At the SevenNet-0 (machine-learned potential) level, the Ir2YB2(010) surface [#70] (9.2 Å film) shows a surface energy per unit area of 1.3 J/m2.
At the r2SCAN meta-GGA level, the Pd2Pt3Fe4(001) surface [#12] (23.0 Å film) shows a surface energy per unit area of 2.1 J/m2.
At the r2SCAN+SOC level, the (110) surface of MgSc3Au2 [P4/mmm] (9.7 Å film) shows a surface energy per unit area of 1.2 J/m2.
At the PET-OMAD-S (machine-learned potential) level, the NbGe(001) surface [#198] (10.2 Å film) shows a surface energy per unit area of 1.9 J/m2.
At the HSE06 hybrid DFT level, the CuLa2Si2(010) surface [#12] (6.3 Å film) (remark: doubtful: it includes the strain energy of another functional's geometry) shows a surface energy per unit area of 1.3 J/m2.
At the PET-OMat-S (machine-learned potential) level, the Ga2NiRh3(110) surface [#123] (4.2 Å film) shows a surface energy per unit area of 1.5 J/m2.
According to PET-OMat-S (machine-learned potential), the NiFeCaSi2(100) surface [#119] (11.6 Å film) has a surface energy per unit area of 1.6 J/m2.
At the DFT (PBEsol) level, the (010) surface of Sr2CaIr [Pnma] (9.7 Å film) shows a surface energy per unit area of 0.4 J/m2.
At the HSE06 hybrid DFT level, the Zn2MgSrGe2(11-20) surface [#164] (6.4 Å film) (remark: doubtful: it includes the strain energy of another functional's geometry) shows a surface energy per unit area of 0.8 J/m2.
According to rVV10, the Pt3Te8(0001) surface [#148] (10.8 Å film) (remark: doubtful: it includes the strain energy of another functional's geometry) has a surface energy per unit area of 0.5 J/m2.
At the PET-MAD-S 1.6 (machine-learned potential) level, the L12 SnPt3(311) surface (3.6 Å film) shows a surface energy per unit area of 1.6 J/m2.
According to HSE06 hybrid DFT, the Au3LaAs2(100) surface [#2] (8.4 Å film) (remark: doubtful: it includes the strain energy of another functional's geometry) has a surface energy per unit area of 0.6 J/m2.